Simulation summary

(110) B3 beryllium telluride surface, 9.9 Å film / DFT-PBEsol / VBM depth below vacuum 5.28 eV
tetrarooseveltite (bismuth arsenate), (001) facet, 11.6 Å film / DFT-HSE06 / VBM depth below vacuum 8.17 eV
InSbTe$_{3}$ (R3m, #160), 2D sheet, 1 layer / PBE+D3(BJ) (remark: doubtful) / VBM depth below vacuum 4.80 eV
(11$\bar{2}$0) wurtzite mercury selenide surface, 8.7 Å film / DFT (LDA) / VBM depth below vacuum 5.52 eV; vs observed: HgSe (F-43m): ionisation energy = 5.8 eV (photoelectric threshold)
galena (lead sulfide) (Fm$\bar{3}$m, #225), (001) facet, 18.0 Å film / DFT-PBEsol / VBM depth below vacuum 4.44 eV; vs observed: PbS (Fm-3m): ionisation energy = 5 eV (photoemission threshold)
(100) ScYO$_{3}$ surface (C2/m, #12), 5.8 Å film / DFT-PBEsol / VBM depth below vacuum 5.73 eV
(11$\bar{2}$0) ordered Ga$_{0.5}$Al$_{0.5}$As$_{0.5}$Sb$_{0.5}$ surface (R3m, #160), 8.3 Å film / PBE0@PBE / VBM depth below vacuum 5.54 eV
3C-SiC (F-43m), (110) surface, 9.3 Å film, hydrogen-capped / PBE0@PBE / VBM depth below vacuum 6.08 eV